First-principles data

At the ωB97M-V//ωB97X-D3(BJ) level, the gas-phase dissociation GeH3(vinyl)⁺ → GeH2(vinyl) + H⁺ (remark: not checked against measurements) shows a reaction energy for dissociation at 0 K of 7.40 eV. According to rev-vdW-DF2//r2SCAN+rVV10, HfCl₄ on alpha-cristobalite SiO₂(101) bearing 4.9 surface Si-H bonds per nm² (coverage 0.61 × 10¹⁴ cm⁻², molecular state) (remark: not checked against measurements) has an adsorption energy, negative when adsorption is favourable of -0.33 eV. At the HSE06 level, a vacancy on the Zn sublattice neighboring an interstitial H atom (V_Zn–Hᵢ) in monoclinic Ga1 In1 O4 Zn1 in P2/m, monoclinic (Ga and Zn ordered in rows, charge 0, spin 1/2, about C1 symmetry, nucleus: Zn with 4 O at 1.97 to 2.00 Å, 2.0 Å from the atom with the most spin) (remark: this charge is never the stable one; the isotropic part lacks core polarization) shows an isotropic hyperfine coupling constant of ⁶⁷Zn of -16.1 MHz and a b(⁶⁷Zn) (hyperfine convention A∥ = a + 2b) of -0.93 MHz. At the HSE06 on r2SCAN+rVV10 geometries level, the 180° domain wall parallel to (112̄0) in Al₀.₉₁₇Ga₀.₀₈₃N (wurtzite, P6_3mc) (armchair-type inversion domain boundary, one disorder realization with 240 sites) (remark: not checked against measurements) shows an EDW of 295 mJ/m² and an average activation energy per unit wall area for moving a flat domain wall by one step of 312 mJ/m².